rev-vdW-DF2 predicts that CH4 adsorbed on Mo(111) has a ΔZPVE on adsorption of 0.02 eV, an adsorbate net charge from Bader charge analysis of -0.03 e, a work function change upon adsorption at one adsorbate per 1.2 nm² of -0.29 eV and a largest harmonic frequency of the adsorbed species of 3068 cm⁻¹.